Computed values

formula; system; functional; remark; activation energy with respect to the adsorbed reactant [eV]; E_TS relative to separated reactants [eV]; energy barrier of the reverse step [eV]; E_a,overall (largest energy increase from any state to a later one) [eV]
low-cristobalite SiO₂(101) with 4.9 single silanol groups per square nanometre; "reaction O-BMe2* + O3 → O-BMe(OOOMe)* (oxidant's insertion; following O-H* + BMe3 → O-BMe2* + CH4; the grafted B is bonded to one O of the surface), 1.63 nm² cell"; HSE06-D3(BJ)//r2SCAN+rVV10; "not checked against measurements; a barrierless path may exist; a lower path may exist; one determinant describes ozone poorly; other bonds change too"; 0.27; 0.08; 3.30; 0.27